Calculated properties

Nb2S9 in P-1, #2, substitutional Br on the S site (Br_S), Wyckoff position 2i (0.4, 0.09, 0.21), at the chemical potential limit that most favours the defect
functional: r2SCAN+rVV10 with HSE06 band edges
ΔE_f(q = +1) with the Fermi energy at the VBM: 1.14 eV
ΔE_f(q = 0) with the Fermi energy at the VBM: 1.01 eV
ΔE_f(q = -1) with the Fermi energy at the VBM: 1.70 eV

(012) Sb2S6O21 surface in P-1, #2, O (out of SbSO) termination above SO (out of SO4), 2 O, Sb (out of SbO), half a layer of O, O (out of SbO), SO, S, 3 O (out of SO4), O, 3 O, O, S2O6, SbS (out of SbSO) and SbSO, from the bulk band edges
functional: HSE06
E_vac − E_VBM: 9.4 eV

Fe2Sc3Si3 in Cmcm, #63, single arsenic impurity atom
functional: r2SCAN
remark: it replaces Si; with a chemical potential of -1.07 eV for the replaced atom
E_sol relative to the pure solute element: -2.11 eV

Mg0.875Zn0.125GeAs2 in I-42d, #122, disordered solid solution
functional: r2SCAN
formation enthalpy: -0.3 eV/atom

(001) cryolite-type sodium hexafluorogallate surface, Na termination above F, from the bulk band edges
functional: HSE06
electron affinity: 0.5 eV

monoclinic hafnium dioxide, substitutional Er on the Hf site (Er_Hf)
functional: r2SCAN with HSE06 band edges
non-4f unpaired-electron count for net charge +1: 0.00
non-4f unpaired-electron count for net charge 0: 1
non-4f unpaired-electron count for net charge -1: 0.00

alpha-tin(II) selenide in Pnma, #62, substitutional N on the Se site (N_Se)
functional: r2SCAN+rVV10 with HSE06 band edges
(0/−1) defect level above the top of the valence band: 0.01 eV

Ta2O5 in Pmma, (102) surface, ending in half a plane of TaO over O, from the bulk band edges
functional: HSE06
electron affinity: 3.4 eV
lab value: Ta2O5 (phase not stated): electron affinity = 3.2 eV